DFT results

r²SCAN-D4/SMD//B3LYP-D4 with 12 explicit outer waters predicts that the reaction [Sb(OH)3] + C2H2O4 ⇌ [Sb(C2O4)(OH)(H2O)] + H2O in aqueous solution (ligand, in any protonation state: oxalate) (remark: not checked against measurements, and ωB97M-V/SMD's mean absolute error on binding constants is 1.8 log units) has a log10 equilibrium constant (25 °C) of 5.5.
ωB97M-V/SMD//B3LYP-D4 with 12 explicit outer waters plus a DLPNO-CCSD(T) correction found without them gives the aqueous equilibrium [MoO2(OH)2(H2O)] + C2H2O4 ⇌ [MoO2(C2O4)(H2O)2] + H2O (ligand, in any protonation state: oxalate) (remark: not checked against measurements, and ωB97M-V/SMD's mean absolute error on binding constants is 1.8 log units) a log10 equilibrium constant (25 °C) of 7.6.